Compound & Space group & Method & Remark & Enthalpy of mixing ΔH_mix from the P-4m2 end members HfZr3O8 and HfTi3O8 [meV/atom] \\
\hline
HfZrTi2O8 & P-4m2 & r2SCAN+D3(BJ)-ATM & doubtful: it includes the strain energy of another functional's geometry & 30.90 \\